Computed values

We ran r2SCAN on Ag1 Ga1 O1 S1 (P1) (P1-type order, 55% pairs of dissimilar atoms) and found that its crystallographic density D_x is 5.481 g/cm^3, its average nearest-neighbor distance ⟨d_NN⟩ is 2.104 Å, its lattice parameter along the a axis is 5.793 Å, its b lattice parameter is 6.216 Å and its cell parameter along the c axis is 7.667 Å.
When In4 N1 Sb3 (I-42m) is calculated with r2SCAN, the crystallographic density D_x is 6.013 g/cm^3, the average nearest-neighbor distance ⟨d_NN⟩ is 2.449 Å, the lattice parameter along the a axis is 6.194 Å, the cell parameter along the c axis is 12.07 Å and the avg. NN distance at the N site (4 neighbors) is 2.214 Å.
When Ag1 Ca2 Pd3 Sn4 (P-4m2) is calculated with r2SCAN, the crystallographic density D_x is 7.158 g/cm^3, the average nearest-neighbor distance ⟨d_NN⟩ is 2.810 Å, the lattice parameter along the a axis is 4.541 Å, the cell parameter along the c axis is 11.05 Å and the d_avg (Sn site to first-shell neighbours) is 2.689 Å.
When Lu2Co2O3Se2 (I4/mmm) is calculated with PBEsol (remark: not the ground state), the crystallographic density D_x is 8.642 g/cm^3, the average nearest-neighbor distance ⟨d_NN⟩ is 2.182 Å, the lattice parameter along the a axis is 3.788 Å, the cell parameter along the c axis is 18.04 Å and the avg. NN distance at the Co site (2 neighbors) is 1.894 Å.
We ran HSE06 on BaInVF6 (P312) and found that its crystallographic density D_x is 3.780 g/cm^3, its average nearest-neighbor distance ⟨d_NN⟩ is 2.125 Å, its lattice parameter along the a axis is 6.225 Å, its cell parameter along the c axis is 5.460 Å and its avg. NN distance at the Ba site (6 neighbors) is 2.571 Å.
We ran r2SCAN on V2CrIr9 (P4/mmm) and found that its crystallographic density D_x is 18.86 g/cm^3, its average nearest-neighbor distance ⟨d_NN⟩ is 2.678 Å, its lattice parameter along the a axis is 3.811 Å, its cell parameter along the c axis is 11.43 Å and its avg. NN distance at the Ir site (12 neighbors) is 2.694 Å.
We ran r2SCAN on Hf2 O3 (C2/m) and found that its crystallographic density D_x is 10.45 g/cm^3, its average nearest-neighbor distance ⟨d_NN⟩ is 2.135 Å, its lattice parameter along the a axis is 5.376 Å, its b lattice parameter is 9.168 Å, its cell parameter along the c axis is 5.426 Å and its angle between the a and c axes of the conventional cell is 105.9 degrees.
When Al2 Ni5 Pd1 (I4/mmm) is calculated with r2SCAN, the crystallographic density D_x is 8.105 g/cm^3, the average nearest-neighbor distance ⟨d_NN⟩ is 2.531 Å, the lattice parameter along the a axis is 5.061 Å, the cell parameter along the c axis is 7.259 Å and the avg. NN distance at the Pd site (12 neighbors) is 2.543 Å.